First-principles data

Compound & Symmetry & System & Functional & Remark & Result \\
\hline
clean Si(111)-2×2 with adatoms & - & neutral Pb atom on Si's site, 1.54 nm² cell & HSE06-D3(BJ)//r2SCAN+rVV10 & r2SCAN+rVV10 missed its lab check & segregation energy from the sixth atomic layer to an adatom's place (negative if favourable) -1.79 eV; segregation energy from the sixth atomic layer to the top atomic layer (a site that bears an adatom) (negative if favourable) -0.90 eV; segregation energy from the sixth atomic layer to the top atomic layer (a threefold site) (negative if favourable) -1.20 eV; segregation energy from the sixth atomic layer to the second atomic layer (negative if favourable) -0.47 eV; segregation energy from the sixth atomic layer to the third atomic layer (negative if favourable) -0.24 eV \\
O interstitial in amorphous In-Ga-Zn-O (In:Ga:Zn = 10:1:1) & - & at a site where it rests at charge 0 as a peroxide ion, with O bonded to Ga at 1.86 Å, In at 2.40 Å, and O bonded to Zn at 2.19 Å, In at 2.20 Å, In at 2.22 Å, Fermi level at the conduction band minimum, against ½O2 & DD-PBE0 & a learned potential made the glass; not checked against measurements, and a related check on crystals missed; one site in one model; a lower form exists & formation energy (charge -2) -1.44 eV \\
wurtzite GaN & P63mc & Mn on Ga's site next to interstitial N, charge -1, spin 2, about Cs symmetry, nucleus: Ga with 4 N at 1.92 to 1.96 Å, 3.07 Å from the atom with the most spin, mean of 2 alike & hybrid DFT (HSE06) & the isotropic part lacks core polarization & principal ⁶⁹Ga hyperfine value (smallest in size) 6.93 MHz; principal ⁶⁹Ga hyperfine value (middle in size) 7.65 MHz; principal ⁶⁹Ga hyperfine value (largest in size) 9.60 MHz \\
Pca2₁ Hf₀.₅Zr₀.₅O₂ with 18.8% Ho on cation sites, compensated by vacancies on 4.69% of O sites & - & stress-free, one quasi-random Hf13Zr13Ho6O61 cell, single domain, axis 1 the long one and 3 along the polarization as counted from fluorite & DFT (PBEsol) & not checked against measurements; the polar phase is strongly distorted; a more distorted form of the stress-free polar phase is lower & elastic constant C44 46 GPa; elastic constant C55 63 GPa; elastic constant C66 75 GPa \\
amorphous In-Ga-O with In:Ga = 2:1 & - & O atom (bonded to 3 In and 1 Ga; 3.72 Å from the defect) at interstitial H (charge +1; as a hydroxyl; nearest metals In at 2.3 Å, In at 2.6 Å, In at 2.7 Å, In at 2.7 Å and Ga at 3.0 Å) & HSE06 on r2SCAN geometries & such values missed their lab check; a learned potential made the glass; the sign means little, as η is near 1 & quadrupole coupling C_Q of ¹⁷O 3.20 MHz \\
CH₃CH(CH₃)OH* → CH₃CH(CH₂)OH* + H* on Ir(111) precovered with 7.8 Cl/nm² & - & 1.03 nm² cell & optB88-vdW//rev-vdW-DF2 & the same calculation in rev-vdW-DF2 missed its lab check on clean surfaces' barriers; the layer rearranges into a higher form than its reference, and a lower one may exist; the search may have missed a lower arrangement of the layer & activation barrier from the adsorbed reactant 1.14 eV; energy of the transition state relative to the gas-phase reactant 0.48 eV; energy of the transition state less that on the clean surface, both relative to the gas 0.62 eV \\
polar orthorhombic Hf₀.₅Zr₀.₅O₂ (space group Pca2_1) with 3.12% of the cations replaced by Y and 1.56% of the anions replaced by F & - & stress-free, one quasi-random Zr16Hf15YO63F cell, uniform polarization reversal with oxygen crossing the cation planes, through Pbcm & HSE06 on r2SCAN+rVV10 geometries & not checked against measurements & switching barrier 176.8 meV per formula unit \\
SiO₂(101) (α-cristobalite, 4.9 single silanols/nm²) & - & band of the scissor of CH2 bonded to two C (mixed with the bend of CH bonded to two C and Ir; C-C stretch of CH bonded to two C and Ir; 3 modes per cell) at the reacting site after the step O-H* + Ir(MeCp)(chd) → O-Ir(chd)* + MeCpH (chd = 1,3-cyclohexadiene), 1.6 nm² cell & r2SCAN+rVV10 & such values missed their lab check in r2SCAN+rVV10; the product may have lower forms & harmonic wavenumber (intensity-weighted mean) 1464 cm-1; harmonic wavenumber with D in place of H 1159 cm-1 \\
product complex of the gas-phase ligand exchange Rh(hfac)(CO)2 + SiH3N(CH3)2 → Rh(N(CH3)2)(CO)2 + SiH3OC(CF3)(CHC(CF3)(O)) & - & singlet; hfac: hexafluoroacetylacetonate & ωB97X-D3(BJ) & - & Si-O distance (bond that the reaction forms) 1.85 Å; Si-O Mayer bond order (bond that the reaction forms) 1.15 \\
amorphous In-Ga-Zn oxide (In:Ga:Zn = 2:3:1) & - & O atom (bonded to 1 In and 3 Ga at 1.89 to 2.47 Å), defect-free, quenched sample 3 & LAK on r2SCAN geometries & such values missed their lab check; a learned potential made the glass & quadrupole coupling C_Q of ¹⁷O -2.26 MHz \\
one Ta atom on free-standing pristine monolayer 1H-MoS₂, at 2% biaxial tension & - & at the transition state for passing through & r2SCAN+rVV10 & - & distance from the sheet's mid-plane 0.20 Å; Bader charge of Ta 1.62 e; Hirshfeld moment of Ta 0.13 μB; net spin moment 1 μB; shortest Ta-S distance 2.40 Å; shortest Ta-Mo distance 2.52 Å \\
interstitial C at the Σ5 (310)[001] symmetric tilt grain boundary in bcc Mo & - & one C atom per 0.31 nm² of boundary, pulled along its normal at 0 K with the lateral lattice held, 52-site bicrystal 5.2 Å across at its narrowest with boundaries 13 Å apart & DFT (r2SCAN) & - & mean lateral stress (at the highest normal stress, tension positive) 18.3 GPa; shear stress on the boundary plane (at the highest normal stress) 0.0 GPa \\
monoclinic ZrO2 & P21/c & C on O's site next to Mg on Zr's site, charge +1, spin 1/2, on the O site with 3 Zr at a mean 2.09 Å, about C1 symmetry, nucleus: C with 2 O at 1.36 to 1.40 Å, 1 Mg at 2.10 Å and 1 Zr at 2.36 Å, part of the defect and with the most spin & hybrid DFT (HSE06) & this charge is never the stable one & principal ¹³C hyperfine value (smallest in size) 7.72 MHz; principal ¹³C hyperfine value (middle in size) 11.9 MHz; principal ¹³C hyperfine value (largest in size) 196 MHz; core-polarization part of the isotropic ¹³C hyperfine coupling -68.3 MHz \\
an extra H atom in amorphous Ru37Ta37N26 & - & in one cell, at the highest saddle of the easiest endless path, with nearby atoms Ru 1.68, Ru 1.71, Ta 1.92 Å away & DFT (r2SCAN) & a learned potential made the glass & imaginary vibrational frequency of H in the fixed host (lowest of three modes) 506 cm⁻¹; vibrational frequency of H in the fixed host (middle of three modes) 1482 cm⁻¹; vibrational frequency of H in the fixed host (highest of three modes) 1899 cm⁻¹ \\
intermediate in the gas-phase formation of Ru(CH₃)Cl(CO)₃ and Al(CH₃)₂Cl from RuCl₂(CO)₃ and Al(CH₃)₃ via ligand exchange & - & singlet, with both the old and the new bonds & ωB97X-D3(BJ) & - & entropy at 298 K and 1 bar relative to the separated reactants -197.0 J/(mol K); total Hirshfeld charge on the first reactant's atoms 0.06 e \\
gas-phase silylation Ir(EtCp)(CO)2 + SiH4 → Ir(SiH3)(CO)2 + EtCpH & - & EtCpH: 1-ethylcyclopentadiene & ωB97X-D3(BJ) & - & Ir-Si distance (new bond in the first product) 2.30 Å; Ir-Si Mayer bond order (new bond in the first product) 1.12; Hirshfeld charge on the Ir in the first product -0.03 e; H-C distance (new bond in the second product) 1.11 Å; H-C Mayer bond order (new bond in the second product) 0.92 \\